* InBiSe₂ in #15: HSE06 (remark: doubtful: it includes the strain energy of another functional's geometry) energy of formation -0.37 eV per atom
* Nb₂Rh in #69: rev-vdW-DF2 energy of formation -0.21 eV per atom
* Ti₄AuAl₃ in #123: SevenNet-l3i5 (machine-learned potential) energy of formation -0.44 eV per atom
* NiAuCu2In8 in I4/mmm: PBEsol energy of formation -0.11 eV per atom